{"compound": "Ni3Sn4", "space_group": "C2/m", "method": "PBEsol + Boltzmann transport", "remark": "the same calculation in r2SCAN missed its lab check", "xx component of the phonon-limited resistivity tensor at T = 673 K, a direction [μΩ·cm]": 42.9, "phonon-limited electrical resistivity along the b axis at 673 K, ρyy [μΩ·cm]": 20.6, "electron–phonon-limited resistivity ρzz(673 K) [μΩ·cm]": 37.7, "off-diagonal xz component of the phonon-limited resistivity tensor at 673 K [μΩ·cm]": 13.8, "phonon-limited electrical resistivity at 673 K, averaged over directions [μΩ·cm]": 28.6}